Simulation summary

Within rev-vdW-DF2, the conversion of PtCl2* + H* into PtCl* + HCl* on the Si-terminated PtSi(011) slab (bulk cell with b < a < c) (remark: the saddle is only one stage's, and another may be higher; DFT didn't follow the whole path) is found to have a breaking Pt-Cl bond distance at the TS of 3.27 angstrom, a Cl-H separation at the saddle point for the nascent bond of 1.30 angstrom, a magnitude of the imaginary vibrational wavenumber at the saddle point, slab kept rigid of 27 1/cm, a Bader charge on the adsorbate in the transition state (net) of -1.20 e and an E_ZPE(TS) − E_ZPE(IS) of -0.03 eV.